First-principles data

When zinc on the silicon site in copper zinc silicon selenide (Pmn2<sub>1</sub>) (growth conditions most conducive to defect formation) is calculated with r2SCAN with HSE06 band edges (remark: further charges may be stable), the formation energy (charge 0, Fermi level at VBM) is 2.07 eV, the formation energy (charge -1, Fermi level at VBM) is 2.16 eV and the formation energy (charge -2, Fermi level at VBM) is 2.57 eV.
When N on Se's site in Cu2HgGeSe2S2 (C2) (in the growth that favours it most) is calculated with r2SCAN with HSE06 band edges, the formation energy (charge 0, Fermi level at VBM) is 3.25 eV and the formation energy (charge -1, Fermi level at VBM) is 3.27 eV.
When interstitial Cu in α-P3N5 (C2/c) (in equilibrium with the phases into which the crystal would decompose) is calculated with r2SCAN with HSE06 band edges, the formation energy (charge +2, Fermi level at VBM) is 0.16 eV, the formation energy (charge +1, Fermi level at VBM) is 0.39 eV, the formation energy (charge 0, Fermi level at VBM) is 4.09 eV and the formation energy (charge -1, Fermi level at VBM) is 6.14 eV.
We ran r2SCAN with HSE06 band edges on an interstitial hydrogen atom in La<sub>3</sub>ONS<sub>2</sub> (C2/m) (growth conditions most conducive to defect formation) and found that its formation energy (charge +1, Fermi level at VBM) is -1.44 eV and its formation energy (charge -1, Fermi level at VBM) is 3.13 eV.
We ran r2SCAN+rVV10 with HSE06 band edges on a niobium-on-molybdenum substitution in P-copper(I) tetrathiomolybdate (growth conditions most conducive to defect formation) and found that its formation energy (charge 0, Fermi level at VBM) is 0.57 eV and its formation energy (charge -1, Fermi level at VBM) is 1.33 eV.
We ran r2SCAN+rVV10 with HSE06 band edges on a vacant antimony site in InCdSbTe (R3m) (growth conditions most conducive to defect formation) (remark: further charges may be stable) and found that its formation energy (charge -3, Fermi level at VBM) is 4.51 eV.
When a strontium-on-silver substitution in AgLaBaSe<sub>2</sub>S (Cmcm) (growth conditions most conducive to defect formation) is calculated with r2SCAN+rVV10 with HSE06 band edges, the formation energy (charge +1, Fermi level at VBM) is 1.56 eV and the formation energy (charge 0, Fermi level at VBM) is 3.82 eV.
We ran r2SCAN with HSE06 band edges on a lithium-on-magnesium substitution in tetragonal barium magnesium disilicate (growth conditions most conducive to defect formation) (remark: further charges may be stable) and found that its formation energy (charge 0, Fermi level at VBM) is 1.52 eV and its formation energy (charge -1, Fermi level at VBM) is 3.33 eV.